Formula	Symmetry	Case	Functional	Remark	Result
argutite (GeO2)	-	point defect B_i	DFT-r2SCAN	-	Bader charge of the B atom in charge state +3 2.42 e; Bader charge of the B atom in charge state +1 1.76 e
pseudomorphic W on single-layer WSe2	-	-	DFT-PBEsol	the same calculation in r2SCAN+rVV10 missed its lab check on wetting	energy change per atom on transferring metal from its unstrained bulk to monolayer 3 1.53 eV
the gas-phase ion-pair formation e⁻ + GaH2I → GaHI⁺ + H⁻ + e⁻	-	-	CCSD(T)//ωB97X-D3(BJ)	not checked against measurements	reaction threshold energy from thermochemistry at 0 K 9.71 eV
HF on OH/H-terminated Ge(100)-(2×1), one of each per dimer, with the OH groups all on one side of the dimer row	-	molecularly adsorbed at 0.78 per nm²	r2SCAN+rVV10	-	net Bader charge of the adsorbate -0.06 e; vacuum level shift ΔE_vac due to adsorption 0.16 eV
methyl-functionalized amorphous SiO2 (model of SiOCH) with 2.8 Si-CH3/nm² and 1.4 OH/nm²	-	reaction O-H* + Ru(tmm)(CO)3 → O-Ru(CO)3(tmm·H)* (Ru(tmm)(CO)3 = tricarbonyl(trimethylenemethane)ruthenium) at a full inhibitor layer of (dimethylamino)dimethyl(3,3,3-trifluoropropyl)silane (bound by SiMe2(C2H4CF3)(NMe2) + H* → SiC5H10F3* + C2H7N; 0.7 per nm²), lateral cell area: 1.45 nm²	ωB97M-V//r2SCAN+rVV10	not checked against measurements; an unconfirmed saddle; one patch of a glass that a learned potential made; the slab may have a lower form	apparent barrier (transition state vs. separated reactants) 1.63 eV; activation energy from the adsorbed state 2.26 eV; inhibitor-induced shift in transition-state energy (inhibited minus uninhibited surface, each at its best site) 0.99 eV
O at an interstitial site in amorphous In-Ga-Zn oxide (In:Ga:Zn = 1:1:2 at. ratio)	-	at a site where it rests at charge 0 as a peroxide ion, with O bonded to Ga at 1.89 Å, Ga at 1.97 Å, and O bonded to Zn at 2.10 Å, In at 2.14 Å, Fermi level at the conduction band minimum, against ½O2	DFT-HSE06	a learned potential made the glass; not checked against measurements, and a related check on crystals missed; a single hole may be bound too weakly; one site in one model	formation energy in charge state -1 0.32 eV
(111) surface of cubic (Fm-3m) ZrO2	-	bare, lowest termination found	r2SCAN+rVV10	not checked against measurements; keeps its phase only while its symmetry is held	surface energy 1.27 J/m²
aqueous-phase hydrolysis of the Al-O linkage by H3O⁺ in the AlF2(H2O)-OAl(OH)2(H2O) cluster representing Al2O3	-	3 additional explicit water molecules, 1 M etchant, hydrolysis	LC-ωPBE-D3(BJ)/SMD//B3LYP-D4	this method missed its lab check; the metal has fewer neighbors than in many solids, so may react far more easily than its film; the metal may hold too few waters; ωB97M-V's barriers on metals are below measured ones; forms with a further bridge, which can be much lower, were left out	Gibbs free energy barrier at 25 °C (largest rise from the reactants or any preceding minimum) 54.2 kJ mol⁻¹; log10 of the pseudo-first-order Eyring rate constant per bond in s⁻¹ at 25 °C and 1 mol/L etchant 3.3
hydrogen-covered silicon (001)-2×1 surface with its in-plane lattice parameter changed by −3.0%	-	reaction Si2H6(g) + H* → SiH3* + SiH4(g) (exchange with a surface group; the molecule's Si atom gives one of its own H atoms to the leaving group, and takes the surface's) at a surface Si atom, 2.22 nm² slab cell	transition-state theory on HSE06-D3(BJ)//r2SCAN+rVV10	not checked against measurements	log k (base 10, s⁻¹) referenced to the adsorbed state, T = 800 °C 4.3; log k (base 10, s⁻¹) referenced to the adsorbed state, T = 1000 °C 5.7
layer of adsorbed C5H5 on the Al/Ni-terminated NiAl(110) slab	-	simulation cell of 1.64 nm² in the surface plane	rev-vdW-DF2	not checked against measurements; at best metastable in rev-vdW-DF2	average formation energy per adsorbate at a coverage of 4.9 nm⁻², relative to gas-phase CH4 and H2 6.13 eV
InF3(01-12) slab	-	reaction InI2* + F* → In vacancy + InFI2(g) at a top In atom (originally bonded to 6 F), lateral cell area of 1.17 nm²	r2SCAN+rVV10	not checked against measurements; a state may be metastable	energy change on desorption of the etch product 3.65 eV
a-InZnO (In:Zn = 1:3)	-	Zn atom (bonded to 4 O; 3.15 Å from the defect) at interstitial H (charge -1; as H on metal; nearest metals Zn at 1.7 Å, Zn at 1.7 Å, Zn at 2.6 Å, In at 3.0 Å and Zn at 3.1 Å)	HSE06 on r2SCAN geometries	such values missed their lab check; a learned potential made the glass; usually not the lowest form at this charge; includes a lasting rearrangement of the glass	⁶⁷Zn NMR quadrupolar coupling parameter C_Q -15.6 MHz
the reaction Al(Me-amd)(CH3)* → Al(Me-amd)* + CH3* on Ni(111)	-	Me-amd: N,N'-dimethylacetamidinate	harmonic transition-state theory on r2SCAN+rVV10//rev-vdW-DF2	the same calculation in rev-vdW-DF2 missed its lab check on barriers	log₁₀ of the forward rate constant k_f (s⁻¹) at 200 °C 10.2; log₁₀ of the forward rate constant k_f (s⁻¹) at 300 °C 11.1; log₁₀ of the forward rate constant k_f (s⁻¹) at 400 °C 11.7; log10 k_b (s⁻¹ per site, unit coverages) at 300 °C 9.0
Cl substitution for Al at the (101)[010] symmetric tilt GB in CuAl2 (θ phase)	-	solute coverage of one atom per 0.92 nm²	DFT-r2SCAN	not checked against measurements; a lower structure of the clean boundary exists	change in Griffith work of interfacial separation per solute atom (Rice-Wang, negative if embrittling), solute kept at the site where cleavage finds it -1.23 eV; segregation-induced change in ideal work of fracture per unit area, solute staying at its as-cleaved site -0.21 J/m^2; surface binding energy of the solute with respect to a substitutional site in bulk CuAl2, solute left in place on cleavage, negative for binding -2.35 eV
wurtzite AlN with Sr on 4.17% of the cation sites and Sn on 4.17% of the cation sites	-	stress-free, one quasi-random Al44Sr2Sn2N48 cell, single domain	DFT (LDA)	not checked against measurements	C11 353 GPa; C12 137 GPa; C13 113 GPa; C33 335 GPa; C44 101 GPa
a-InZnO (In:Zn = 1:1)	-	O atom (bonded to 2 In and 1 Zn; 2.79 Å from the defect) at an O vacancy holding one H (charge +1; as H on metal; the missing O was bonded to 4 In; nearest metals In at 2.1 Å, In at 2.1 Å, In at 2.4 Å, In at 2.5 Å and In at 3.6 Å)	DFT-r2SCAN	not checked against measurements; a learned potential made the glass; without the cell's charged background, about 0.2 eV higher per unit of positive charge; with the core hole its sign may differ	ΔE_B(O 1s, initial state) with respect to the pristine-film O average -0.30 eV; O 1s BE shift (initial state only, same atom, defective minus pristine) 0.06 eV
two-atom system of uncharged In and Au in free space	-	lowest-lying state found, measured from the free-atom dissociation limit	scalar-relativistic Hartree-Fock	not checked against measurements	pair potential V(r) at r = 1.5 Å 38.74 eV; pair potential V(r) at r = 1.6 Å 24.99 eV; pair potential V(r) at r = 1.8 Å 9.700 eV; pair potential V(r) at r = 2 Å 3.029 eV; pair potential V(r) at r = 2.2 Å 0.189 eV; pair potential V(r) at r = 2.4 Å -0.941 eV
monoclinic HfO2	P21/c	Nb on Hf's site, net spin 0 μB at charge +1 and 1 μB at charge 0	DFT-r2SCAN	such energies were too low in their lab check	vertical emission energy for radiative electron capture at charge state +1 0.61 eV; vertical absorption energy for exciting an electron from the defect at charge 0 to the conduction band 2.29 eV
regular O atom near the amorphous Al2O3/bixbyite In2O3(001) interface	-	1.2 Å into the amorphous Al2O3 from interface 1, total charge +1, reaction: O-H → H on another O, sought towards the channel's middle	DFT-r2SCAN	one path at one site in one model; the products have a lower arrangement; not checked against measurements	barrier height for the reverse reaction 0.11 eV; energy difference between final and initial states, E_f − E_i 1.06 eV
the gas-phase dissociative electron attachment e⁻ + Ru(OMe)2 → Ru(OMe) + OCH3⁻	-	-	B2GP-PLYP-D3(BJ)//ωB97X-D3(BJ)	not checked against measurements	reaction threshold energy from thermochemistry at 0 K 2.01 eV
amorphous Si2N2O	-	reaction Si-N + HBr → Si-Br + H-N of one molecule with one Si-N bond, at one 1.72 Å bond picked for a low transition state, with the attacked Si bonded to 1 O and 3 N, and the leaving N to 3 Si at angles of 87° and 122° to the bond	r2SCAN on r2SCAN+rVV10 geometries	not checked against measurements; a learned potential made the glass	energy of the pre-reaction complex relative to the gas-phase molecule and the bare glass 0.86 eV
w-AlN	-	point defect C_Al, charge +2, spin 1/2, about Cs symmetry, nucleus: Al with 4 N at 1.87 to 1.90 Å, 1.9 Å from the atom with the most spin	PBEsol on HSE06 geometries	the isotropic part lacks core polarization	²⁷Al Fermi contact coupling A_iso -21.9 MHz; ²⁷Al dipolar hyperfine coupling b (A_∥ = a_iso + 2b) 1.22 MHz
aqueous [Ge(C6H4O2)(OH)2(H2O)]	-	trigonal bipyramidal, singlet, ligand bound by 2 phenolic O; ligand, in any protonation state: catecholate	ωB97M-V/SMD//B3LYP-D4 with no outer waters	-	IAO charge on Ge 1.74 e; intrinsic atomic orbital charge on the catecholate ligand -1.08 e; mean IAO partial charge on the OH ligands -0.45 e; q_IAO(H2O ligand) 0.24 e; partial charge on the most positive H atom from intrinsic atomic orbital analysis 0.451 e
reaction Ti(CH3CH(CH3)O)3(NH2)* → Ti(CH3CH(CH3)O)3* + NH2* on N/Ti-terminated TiN(100)	-	-	RPBE//rev-vdW-DF2	-	transition-state energy relative to the adsorbed reactant 1.36 eV